Formula, Case, Method, Remark, Molecular adsorption energy (negative if bound) [eV]
"O-covered TiN(111) (1 ML O in the sites the next N layer would occupy), 1/3 of the O carrying H", "bis(cyclopentadienyl)cobalt adsorbed, 0.93 nm² cell", rev-vdW-DF2//r²SCAN+rVV10, not checked against measurements, -0.91